clean (111) surface of palladium, reacted HBr (split into Br (on Pd) and H (on Pd)), at a coverage of 0.95/nm² / r²SCAN on r²SCAN+rVV10 geometries (remark: other products may be lower) / post-adsorption work function φ: 5.28 eV
clean (110) surface of tungsten, intact adsorbed benzotriazole, at a coverage of 0.88/nm² / r²SCAN on r²SCAN+rVV10 geometries / post-adsorption work function φ: 3.87 eV
0.25 ML O(fcc)/Ir(111)-(2×2), intact adsorbed HNEtMe, at a coverage of 0.98/nm² / r²SCAN on r²SCAN+rVV10 geometries / post-adsorption work function φ: 4.46 eV
clean (110) surface of copper, adsorbed product of the step NH3 → NH2* + H* (NH3 dissociates at a bond to H), at a coverage of 0.93/nm² / r²SCAN on r²SCAN+rVV10 geometries (remark: the product may have lower forms) / post-adsorption work function φ: 4.34 eV